First-principles data

Crystal & Symmetry & System & expt. & Functional & Result \\
\hline
Pt2TeSSe2 & - & sheet & - & RPBE & calculated band gap 1.21 eV \\
1T-TaSe2 & #164 & aluminum-on-tantalum substitution (Al_Ta), under -3% of biaxial strain in the (0001) plane, 11.1% Al & - & DFT (PBE) & density of states within about 0.4 eV of the Fermi level 0.476 states/eV per atom \\
Co2ZrSi2 & I4/mmm & (100) surface, 3.7 Å film & - & SevenNet-l3i5 (machine-learned potential) & surface energy 2.20 J/m2 \\
Nb2O5 & #59 & (010) surface, 19.3 Å film & Nb2O5 (phase not stated): electron affinity 4.25 eV & r2SCAN meta-GGA & electron affinity 4.46 eV \\